First-principles data

Formula & System & Theory & Remark & Result \\
\hline
(101)-oriented alpha-cristobalite SiO2 with a silanol number of 4.9 OH/nm2 (all single silanols) & reaction O-H* + Ta(NtBu)(NEtMe)3 → O-Ta(NtBu)(NEtMe)2* + HNEtMe (first ligand exchange), 1.63 nm² surface cell & r2SCAN+rVV10 & this method missed its lab check on barriers; no saddle was found; the barrier from the intact adsorbed state is unknown & activation barrier from the start of the path 0.00 eV; overall ΔE‡ including the desorption step (greatest rise from any state to any that follows it) 0.49 eV \\
β-Si3N4(0001) with 6.0 Si-H and 6.0 NH per nm² & etch step (*N)2(*NH)SiH + HF(g) + NH3(g) → (*N)(*NH)SiHF + *NH + NH3(g) (HF breaking the Si-N back bond (to *N), with NH3 as the proton's relay), 1.50 nm² supercell & HSE06-D3(BJ)//r2SCAN+rVV10 with a CCSD(T) cluster correction & r2SCAN+rVV10 missed its lab check on barriers & activation energy from the adsorbed state 1.22 eV; saddle-point energy relative to the separated-reactant asymptote 0.26 eV; backward barrier from the surface-bound products 0.49 eV \\
adsorbate-free amorphous HfO2 & etch step CH3F(g) → CH3 (on 1 O) + F (on 1 Hf), with the surface's O-Hf formed, and Hf-O parted (CH3F breaking its C-F bond), surface unit cell of 1.19 nm² & ωB97M-V//r2SCAN+rVV10 & not checked against measurements; one patch of a glass that a learned potential made & activation energy from the adsorbed state 1.13 eV; saddle-point energy relative to the separated reactants 0.05 eV; reverse activation energy 2.01 eV \\
2×1-reconstructed clean Ge(001) surface at −3.0% biaxial in-plane strain & reaction Si2H6(g) → SiH3* + SiH3* (dissociative adsorption; the two halves go to the two atoms of one dimer) at whichever two nearby dimer atoms give the lowest path (bare Ge and bare Ge), surface cell area 2.41 nm² & rev-vdW-DF2//r2SCAN+rVV10 & r2SCAN+rVV10 missed its lab check on barriers; a lower path may exist & activation energy from the adsorbed state 1.05 eV; ΔETS with reactants at infinite separation as reference 0.60 eV; reverse activation energy 2.17 eV; overall kinetic barrier (largest cumulative energy climb between any state and a later one) 1.05 eV \\
clean GaAs(001)-c(4×4)β surface & reaction Te(C2H5)2(g) → TeC2H5* + C2H5* (dissociative adsorption) at the two atoms of one dimer (bare As and bare As), mid-block dimer, 1.28 nm² periodic cell & RPBE//r2SCAN+rVV10 & r2SCAN+rVV10 missed its lab check on barriers & activation energy from the adsorbed state 1.85 eV; ΔETS with reactants at infinite separation as reference 2.00 eV; reverse activation energy 1.27 eV; overall kinetic barrier (largest cumulative energy climb between any state and a later one) 2.00 eV \\
otherwise clean (11-20)-oriented GaN surface & reaction Cl* + H* → HCl(g) (recombinative desorption) at two bonded surface atoms (Ga-Cl and N-H), surface cell area 1.14 nm² & r2SCAN+rVV10 & this method missed its lab check on barriers; other bonds change too; the saddle covers only part of the step & barrier height 2.02 eV; backward barrier from an intermediate 2.03 eV; Ea,overall incl. desorption (largest energy increase from any state to a later one) 2.44 eV \\
vitreous Ga2O3 & reaction Ga-O + NH3 → Ga-NH2 + H-O of one molecule with one Ga-O bond, for one representative 2.01 Å Ga–O bond, attacked Ga coordinated by 6 O, leaving O by 3 Ga, at 112° and 136° to the breaking bond & r2SCAN+rVV10 & barely checked against measurements; a learned potential made the glass; other bonds change too; probably about 0.2 eV too low, to judge by coupled cluster on molecules; the search is unsure in glasses with a metal; a higher saddle may lie on the way & activation barrier ΔE‡ referenced to the molecule's most stable precursor state at the bond 0.96 eV \\
clean AlN(10-10) & reaction NH2N(CH3)2(g) → NH2* + N(CH3)2* (dissociative adsorption; NH2 goes to the N atom and N(CH3)2 to the Al atom) at two top atoms that face each other across a trough (bare Al and bare N), 1.23 nm² cell & RPBE//r2SCAN+rVV10 & r2SCAN+rVV10 missed its lab check on barriers & activation energy from the adsorbed state 2.28 eV; saddle-point energy relative to the reactant asymptote 0.70 eV; reverse activation energy 0.75 eV \\